DFT results

crystal & system & theory & remark & result \\
\hline
amorphous InGaO_x (In/Ga = 2/1) & In atom (bonded to 6 O; 3.52 Å from the defect) at an O vacancy (charge 0; the missing O was bonded to 1 In and 2 Ga; nearest metals Ga at 1.5 Å, In at 2.1 Å, Ga at 2.1 Å, In at 3.0 Å and In at 3.5 Å) & HSE06 on r²SCAN geometries & such values missed their lab check, which had only other elements; a learned potential made the glass & quadrupole coupling C_Q of ¹¹⁵In 186 MHz \\
amorphous 5:1:3 indium-gallium-zinc oxide & In atom (bonded to 5 O; 3.86 Å from the defect) at an O vacancy (charge +2; the missing O was bonded to 2 In and 1 Ga; nearest metals In at 1.4 Å, In at 2.5 Å, Zn at 2.9 Å, Ga at 3.0 Å and Zn at 3.3 Å) & LAK on r²SCAN geometries & such values missed their lab check, which had only other elements; a learned potential made the glass; includes a lasting rearrangement of the glass & quadrupole coupling C_Q of ¹¹⁵In 248 MHz \\
amorphous InGaO_x (In/Ga = 1/2) & In atom (bonded to 5 O; 2.61 Å from the defect) at interstitial H (charge -1; as a hydroxyl; nearest metals Ga at 2.5 Å, Ga at 2.6 Å, In at 2.6 Å, Ga at 2.8 Å and In at 2.8 Å) & HSE06 on r²SCAN geometries & such values missed their lab check, which had only other elements; a learned potential made the glass; metals trap two of the electrons, and in HSE06 such forms are almost never as stable as charge +1; includes a lasting rearrangement of the glass & quadrupole coupling C_Q of ¹¹⁵In 193 MHz \\
amorphous 3:1:1 indium-gallium-zinc oxide & In atom (bonded to 6 O at 2.13 to 2.22 Å), no defects, quench #7 & HSE06 on r²SCAN geometries & such values missed their lab check, which had only other elements; a learned potential made the glass & quadrupole coupling C_Q of ¹¹⁵In -61 MHz \\
amorphous InZnO_x (In/Zn = 2/1) & In atom (bonded to 4 O and 1 H; to 5 O without the defect; 1.93 Å from the defect) at an O vacancy holding one H (charge +1; as H on metal; the missing O was bonded to 1 In and 2 Zn; nearest metals Zn at 1.9 Å, In at 1.9 Å, Zn at 2.4 Å, In at 3.4 Å and In at 3.5 Å) & LAK on r²SCAN geometries & such values missed their lab check, which had only other elements; a learned potential made the glass & quadrupole coupling C_Q of ¹¹⁵In -275 MHz \\
a-In$_2$O$_3$ & In atom (bonded to 6 O at 2.06 to 2.34 Å) (the lower in coupling of 2 such), no defects, quench #6 & DFT-r2SCAN & such values missed their lab check, which had only other elements; a learned potential made the glass; the sign means little, as η is near 1 & quadrupole coupling C_Q of ¹¹⁵In -126 MHz; field-gradient asymmetry η 0.92 \\
amorphous In-Ga-Zn oxide (In:Ga:Zn = 4:1:1) & In atom (bonded to 6 O; 3.08 Å from the defect) at interstitial H (charge -1; as a hydroxyl; nearest metals In at 2.6 Å, In at 2.7 Å, In at 2.7 Å, In at 3.0 Å and In at 3.1 Å) & LAK on r²SCAN geometries & such values missed their lab check, which had only other elements; a learned potential made the glass; it may ionize in a larger cell; metals trap two of the electrons, and in HSE06 such forms are almost never as stable as charge +1 & quadrupole coupling C_Q of ¹¹⁵In 86 MHz \\
amorphous InGaO_x (In/Ga = 3/1) & In atom (bonded to 5 O at 2.00 to 2.23 Å), no defects, quench #6 & DFT-r2SCAN & such values missed their lab check, which had only other elements; a learned potential made the glass & quadrupole coupling C_Q of ¹¹⁵In 241 MHz; field-gradient asymmetry η 0.11 \\
amorphous In-Ga oxide (In:Ga = 1:1) & In atom (bonded to 6 O; 3.44 Å from the defect) at an O vacancy holding one H (charge +1; as H on metal; the missing O was bonded to 2 In and 2 Ga; nearest metals Ga at 1.6 Å, In at 2.2 Å, In at 2.3 Å, Ga at 2.6 Å and Ga at 3.6 Å) & DFT-r2SCAN & such values missed their lab check, which had only other elements; a learned potential made the glass; the sign means little, as η is near 1 & quadrupole coupling C_Q of ¹¹⁵In 235 MHz; field-gradient asymmetry η 0.90 \\
amorphous In-Zn oxide (In:Zn = 5:1) & In atom (bonded to 5 O and 1 H; to 6 O without the defect; 2.01 Å from the defect) at an O vacancy holding one H (charge +1; as H on metal; the missing O was bonded to 3 In and 1 Zn; nearest metals In at 1.8 Å, In at 2.0 Å, Zn at 2.2 Å, In at 2.4 Å and In at 3.4 Å) & LAK on r²SCAN geometries & such values missed their lab check, which had only other elements; a learned potential made the glass; includes a lasting rearrangement of the glass & quadrupole coupling C_Q of ¹¹⁵In 287 MHz \\
amorphous 10:1:1 indium-gallium-zinc oxide & In atom (bonded to 6 O; 3.88 Å from the defect) at an O vacancy (charge 0; the missing O was bonded to 4 In; nearest metals In at 1.7 Å, In at 2.0 Å, In at 2.5 Å, In at 2.9 Å and Zn at 3.7 Å) & HSE06 on r²SCAN geometries & such values missed their lab check, which had only other elements; a learned potential made the glass & quadrupole coupling C_Q of ¹¹⁵In -242 MHz \\
amorphous In-Ga-Zn oxide (In:Ga:Zn = 3:2:1) & In atom (with a share of the trapped electrons; neighbours O at 2.16, 2.19, 2.26 and 2.38 Å; nearest metal In at 3.12 Å; 3.23 Å from the defect) at interstitial H (charge -1; as a hydroxyl; nearest metals Ga at 2.5 Å, In at 2.6 Å, Zn at 2.6 Å, Zn at 3.0 Å and In at 3.1 Å) & LAK on r²SCAN geometries & such values missed their lab check, which had only other elements; a learned potential made the glass; it may ionize in a larger cell; metals trap two of the electrons, and in HSE06 such forms are almost never as stable as charge +1; includes a lasting rearrangement of the glass & quadrupole coupling C_Q of ¹¹⁵In 226 MHz; field-gradient asymmetry η 0.68 \\